Computed values

According to transition-state theory on rev-vdW-DF2//r2SCAN+rVV10, the reaction OMe* + MoOCl4 → MoOCl4(OMe)* (bound by one of its O in the place of that OMe) on low-cristobalite SiO₂(101) carrying 4.9 surface-bound OCH₃ species per nm² (1.63 nm² supercell, gas pressure 10 Pa) (remark: this method missed its lab check on sticking probabilities; an unconfirmed saddle; the product can fall back, so it assumes a further step that takes 1 s; with estimated vibrations) has a log10 of the site-normalised net rate (s⁻¹) at 150 °C, parallel reactions not considered of -10.9, a log10 of the site-normalised net rate (s⁻¹) at 250 °C, parallel reactions not considered of -11.3, a log10 of the site-normalised net rate (s⁻¹) at 350 °C, parallel reactions not considered of -11.8 and a log10 of the site-normalised net rate (s⁻¹) at 450 °C, parallel reactions not considered of -12.2.

According to rev-vdW-DF2//r2SCAN+rVV10, the reaction WCl4* + H2 → WHCl3* + HCl on TiN(111) whose next N layer is entirely O, with one O in three carrying H, and with the surface product of O-H* + WCl₅ → O-WCl₄* + HCl (lateral cell area: 0.93 nm²) (remark: not checked against measurements; the precursor's own reaction is doubtful) has a reaction energy to the adsorbed products, relative to the separated reactants of 1.03 eV, a ΔEr for non-interacting reactants going to non-interacting products of 1.33 eV and a product desorption energy of 0.30 eV.

According to transition-state theory on optB88-vdW//r2SCAN+rVV10, bis(cyclopentadienyl)cobalt adsorbed on OH-terminated amorphous HfO₂ (6.7 OH nm⁻²) (lateral cell area: 1.19 nm²) (remark: not checked against measurements; one patch of a glass that a learned potential made) has an Arrhenius activation energy of molecular desorption at 250 °C of 1.04 eV, a log10 k_des (k_des in s⁻¹) for desorption of the intact molecule at 150 °C of 4.5, a log10 k_des (k_des in s⁻¹) for desorption of the intact molecule at 250 °C of 6.9, a log10 k_des (k_des in s⁻¹) for desorption of the intact molecule at 350 °C of 8.5 and a log10 k_des (k_des in s⁻¹) for desorption of the intact molecule at 450 °C of 9.6.

According to transition-state theory on rev-vdW-DF2//r2SCAN+rVV10, H2 adsorbed on Ru(EtCp)(dmpd)-exposed amorphous Ta₂O₅ (4.7 OH·nm⁻²) carrying O-Ru(EtCp)* from reaction with O-H*, with Hdmpd released (1.27 nm² supercell, gas pressure 10 Pa) (remark: not checked against measurements; a bond of the adsorbed molecule is much longer than in the gas; one patch of a glass that a learned potential made; the precursor's own reaction is doubtful; the slab has a lower form) has a log10 θeq of the intact molecule at 250 °C, neglecting reactions of -7.5.

According to transition-state theory on optB88-vdW//r2SCAN+rVV10, the reaction C3H7O* + H2O → iPrOH + OH* at a full inhibitor layer of isopropanol (bound by iPrOH → C3H7O* + ½ H2; 3.8 per nm²) on clean Ru(0001) surface (1.57 nm² supercell, gas pressure 10 Pa) (remark: r2SCAN+rVV10 missed its lab check on layers' densities and losses; a lower path may exist; a structure isn't fully relaxed) has a log10(k_rev/s⁻¹) at 250 °C of 10.5 and a log10 of the reactive sticking probability at 250 °C of -5.2.

According to r2SCAN+rVV10, the reaction O-H* + MoO2Cl2 → O-MoO2Cl* + HCl at a full inhibitor layer of (dimethylamino)trimethylsilane (bound by SiMe3(NMe2) + H* → SiC3H9* + C2H7N; 2.3 per nm²), less one molecule per cell, on hydroxylated rutile SnO₂(110), with 4.7 terminal OH and 4.7 bridging OH per nm² (lateral cell area: 1.29 nm²) (remark: not checked against measurements; sensitive to the slab's thickness) has a ΔE‡ relative to the separated reactants of -0.32 eV, an ETS − EIS, with the adsorbed state as initial state (IS) of 0.67 eV, a shift of the transition-state energy by the inhibitor, inhibited less uninhibited surface, each at its best site of 0.00 eV, a reaction energy to the adsorbed products, relative to the separated reactants of -0.63 eV and a ΔEr for non-interacting reactants going to non-interacting products of -0.24 eV.

According to r2SCAN+rVV10, the reaction [C4H9S]* + Ru(tmm)(CO)3 → [C4H9S]Ru(tmm)(CO)2* + CO (Ru(tmm)(CO)3 = tricarbonyl(trimethylenemethane)ruthenium) at a full inhibitor layer of butanethiol (bound by BuSH + NH2* → C4H9S* + NH3; 3.4 per nm²), less one molecule per cell, on Si(100)(2×1) saturated with one NH₂/H pair per dimer (all NH₂ on one side of the row) (lateral cell area: 1.18 nm²) (remark: not checked against measurements; an unconfirmed saddle) has a ΔE‡ relative to the separated reactants of 1.31 eV and an ETS − EIS, with the adsorbed state as initial state (IS) of 1.91 eV.

At the transition-state theory on rev-vdW-DF2//r2SCAN+rVV10 level, H2 adsorbed on a full inhibitor layer of 1,3-dimethylimidazol-2-ylidene (bound by IMe → C5H7N2* + ½ H2; 3.4 per nm²) on clean W(110) surface (1.48 nm² supercell, gas pressure 10 Pa) (remark: r2SCAN+rVV10 missed its lab check on layers' densities and losses) shows a log10 θeq of the intact molecule at 250 °C, neglecting reactions of -7.4.

At the transition-state theory on rev-vdW-DF2//r2SCAN+rVV10 level, the reaction SiMe3(NMe2) → C5H14NSi* + H* (by C-H scission; SiMe3(NMe2) = (dimethylamino)trimethylsilane) on bare Ta(110) (1.23 nm² cell, gas at 10 Pa) (remark: this method missed its lab check on sticking probabilities) shows an Arrhenius activation energy at 250 °C, relative to the adsorbed state of 0.31 eV, a log k (base 10, k in s⁻¹) for the surface reaction from the adsorbed state at 250 °C of 8.5, a log10(k_rev/s⁻¹) at 250 °C of -4.8 and a log10 of the reactive sticking probability at 250 °C of -1.4.

According to transition-state theory on optB88-vdW//r2SCAN+rVV10, HfCl4 adsorbed on a full inhibitor layer of methanesulfonic acid (bound by MeSO3H → CH3SO3* + ½ H2; 5.4 per nm²) on clean Cu(111) surface (1.48 nm² supercell, gas pressure 10 Pa) (remark: not checked against measurements; the reference layer relaxed to a lower form; with estimated vibrations) has a log10 θeq of the intact molecule at 250 °C, neglecting reactions of -2.6.

At the optB88-vdW//r2SCAN+rVV10 level, the reaction C2H3O2* + H2O → AcOH + OH* at a full inhibitor layer of acetic acid (bound by AcOH → C2H3O2* + ½ H2; 6.8 per nm²) on clean Co(0001) surface (lateral cell area: 1.47 nm²) (remark: r2SCAN+rVV10 missed its lab check on layers' densities and losses; from a constrained structure, not a true saddle) shows an ETS − EIS, with the adsorbed state as initial state (IS) of 0.55 eV and a ΔE‡ relative to the separated reactants of -0.04 eV.

According to transition-state theory on rev-vdW-DF2//r2SCAN+rVV10, the reaction O-[C3H9Si]* + MoO2(acac)2 → O-MoO(acac)2(O[C3H9Si])* (MoO2(acac)2 = bis(acetylacetonato)dioxomolybdenum) at a full inhibitor layer of (dimethylamino)trimethylsilane (bound by SiMe3(NMe2) + H* → SiC3H9* + C2H7N; 2.7 per nm²), less one molecule per cell, on OH-terminated amorphous Al₂O₃ (7.2 OH nm⁻²) (1.11 nm² supercell, gas pressure 10 Pa) (remark: not checked against measurements; an unconfirmed saddle; crowded by its periodic images; one patch of a glass that a learned potential made; the slab has a lower form; with estimated vibrations) has a log10 of the site-normalised net rate (s⁻¹) at 150 °C, parallel reactions not considered of -19.1, a log10 of the site-normalised net rate (s⁻¹) at 250 °C, parallel reactions not considered of -16.1 and a log10 of the site-normalised net rate (s⁻¹) at 350 °C, parallel reactions not considered of -14.1.